Calculated properties

compound & space group & system & functional & result \\
\hline
Ga3SbTe6 & R3m & - & PBE+D3(BJ) & density of states N(E) averaged over approximately E_F ± 0.2 eV 0.410 states/eV per atom \\
ordered TiSi₀.₇₅Ge₀.₂₅ & P2/m & +1.6% [001] uniaxial strain, lateral dimensions fixed & PBE & density of states N(E) averaged over approximately E_F ± 0.2 eV 0.519 states/eV per atom \\
TiSn & P-3m1 & - & BLYP & density of states N(E) averaged over approximately E_F ± 0.2 eV 1.025 states/eV per atom; Fermi velocity averaged over the Fermi surface 2.346 10⁵ m/s; spin polarisation of the electronic states near the Fermi level -29.04 %; maximum local spin moment 0.793 Bohr magnetons \\
NbRu2Al & P4/mmm & - & PBE & density of states N(E) averaged over approximately E_F ± 0.2 eV 0.312 states/eV per atom; Fermi velocity averaged over the Fermi surface 4.390 10⁵ m/s \\